According to rev-vdW-DF2, the transition state for diffusion of C into the Mo(111) surface (1.9 C atoms/nm², between its most stable site up to 2.15 Å deep and that 2.15 to 4.3 Å deep) has a wavenumber ν̃ of the lower of two localised C modes across the path in a static lattice of 608 cm^-1 and an upper transverse-mode frequency of carbon in the rigid-lattice approximation of 696 cm^-1.